Calculated properties

formula, space group, system, theory, remark, result
tetragonal SrTiO3, I4/mcm, "La on Sr's site next to a vacancy of O, charge +3, on the O site with 2 Ti at 1.96 Å and 4 Sr at 2.67 to 2.85 Å, atom: Sr with 12 O at 2.62 to 3.07 Å, 4.8 Å from the defect", r2SCAN ΔSCF, "such values missed their lab check, which had only other elements", ΔEB(Sr 3d) relative to the perfect crystal 0.07 eV; initial-state contribution to the Sr 3d core-level shift relative to the perfect crystal 0.05 eV; final-state contribution to the Sr 3d core-level shift relative to the perfect crystal 0.02 eV
amorphous indium-zinc oxide (1:1 In:Zn), -, "Zn atom (neighbours O at 1.89, 2.00, 2.00 and 2.03 Å; nearest metal In at 3.01 Å; 2.49 Å from the defect) at interstitial H (charge +1; as a hydroxyl; nearest metals Zn at 2.5 Å, Zn at 2.5 Å, In at 2.7 Å, In at 3.0 Å and In at 3.0 Å)", HSE06 on r2SCAN geometries, such values missed their lab check; a learned potential made the glass, ⁶⁷Zn quadrupolar coupling constant C_Q -22.4 MHz; ηQ 0.31
transition state of the gas-phase ligand exchange MoO2(acac)2 + SiH(CH3)3 → MoH(O)2(acac) + Si(CH3)3(OC(CH3)(CHC(CH3)(O))), -, singlet path; acac: acetylacetonate, ωB97X-D3(BJ), -, magnitude of ν_imag 123 cm^-1; r_Mo–Si (extra reactant–reactant bond) 3.32 angstrom; Mayer bond order of the additional Mo–Si bond between the two reactants 0.21; Hirshfeld group charge Q of the atoms originating from the first reactant 0.01 e
bilayer of H-WSTe (S-W-Te from the bottom) on H-WSTe (Te-W-S from the bottom) sliding from AbA BcB to AbA CaC stacking, -, "stacking order: bottom → top, anions: uppercase", rev-vdW-DF2, not checked against measurements, "lattice constant a (taken from the isolated layer and kept fixed) 3.346 angstrom; change in the electrostatic potential jump, upper minus lower vacuum 173.3 mV; half the magnitude of the change in 2D out-of-plane polarization on switching 0.767 pC/m; monolayer C11^2D 120.4 N/m; monolayer C12^2D 20.3 N/m"
monoclinic HfO2, -, "W interstitial (W_i), N↑ − N↓ equivalent to 0 μB at q = +6 and 1 μB at q = +5", DFT-HSE06, an unsure charge correction; the host also self-traps holes; such energies were too low in their lab check, vertical hole photoionization energy of the defect in charge state +6 1.92 eV
B penetration TS at RhAl(110) (Al/Rh-terminated), -, "θ_B = 1.3 atoms/nm², between the lowest energy minima in the depth ranges 0–2.15 Å and 2.15–4.3 Å", rev-vdW-DF2, -, lower of the two B vibrational frequencies perpendicular to the path (host atoms fixed) 617 cm^-1; upper transverse-mode frequency of boron in the rigid-lattice approximation 696 cm^-1
H interstitial in amorphous In-Nb-O (In:Nb = 5:1), -, -, HISS, a learned potential made the glass; not checked against measurements; in r2SCAN it would probably ionise first at some sites, "standard deviation of the easiest single hop's barrier height over sites, for H hopping from metal to metal in charge state -1 0.43 eV"
aluminum nitride (AlN), -, "K incorporated on the Al sublattice (KAl), charge -1, spin 1/2, about Cs symmetry, nucleus: N with 3 Al at 1.88 to 1.91 Å and 1 K at 2.29 Å, with the most spin", DFT-HSE06, -, l = 1 component of the spin population in the atom's PAW sphere 0.521 electrons
HfZrO4, Pc, "La on Hf's site next to Mg on Hf's site, polar orthorhombic phase, Hf and Zr in alternate (001) planes, charge -1, atom: Mg with 7 O at 1.99 to 2.40 Å, part of the defect", HSE06 ΔSCF on r2SCAN geometries, "such values missed their lab check, which had only other elements; the frozen core may make Mg's shifts 10 to 20% too large", Mg 2p XPS chemical shift vs. Mg on the Hf site (q = -2) 0.15 eV
monoclinic ZrO2, P21/c, "Ca on Zr's site next to Ta on Zr's site, charge -2, spin 1/2, about C1 symmetry, nucleus: Ta with 7 O at 1.97 to 2.25 Å, part of the defect and with the most spin", DD-PBE0 on HSE06 geometries, -, local spin population from Voronoi analysis 0.619 electrons
gaseous Cu(MeCp)2, -, name: bis(methylcyclopentadienyl)copper, B2GP-PLYP-D3(BJ)//ωB97X-D3(BJ), not checked against measurements; a ground state's spin is unsure, adiabatic ionization potential 5.84 eV
Zr diffusion along the coincidence interface of Cu(111) with Ti(0001), -, "matched at 4:3 surface cells, rotated by 30°, Ti strained by -0.6% and -0.6%", RPBE, the same calculation in r2SCAN missed its lab check; an idealized interface, "substitutional zirconium energy relative to the most stable zirconium state there 0.00 eV; energy of the Zr_Cu–V_Cu pair relative to the most stable Zr state there 0.35 eV; relative energy of the Zr interstitial or interstitialcy, referenced to the most stable Zr state there 0.49 eV"